| Formula | Symmetry | System | Functional | Remark | Result |
|---|---|---|---|---|---|
| Si<sub>3</sub>N<sub>4</sub>(0001) slab | P6<sub>3</sub>/m | β-Si3N4-type structure, 17.4 Å slab, relaxed in the 1×1 cell, cut between atomic planes 1.45 Å apart, with Si and N outermost on both sides | DFT (r2SCAN) | may depend on the slab's thickness; may be a surface state | depth of the highest filled level below the vacuum level 6.24 eV |
| Si(111) slab | Fd-3m | slab thickness 28.3 Å, relaxed 1×1 surface cell, interlayer spacing at the cut 2.36 Å | DFT (r2SCAN) | may be a surface state | depth of the highest filled level below the vacuum level 4.59 eV |
| AlN | P6<sub>3</sub>mc | cleavage fracture along a (10-10) sheet of H_i defects, WZ structure, 1 H per 4 primitive 2D cells (1.62 per nm²), cell charge q = 0, cut where the layer spacing is 1.79 Å, Al and N outermost on each face, H on the cleaved face after relaxation | DFT (r2SCAN) | may depend on the slab's thickness; may be a surface state | depth of the highest filled level below the vacuum level (of the face with H) 3.89 eV |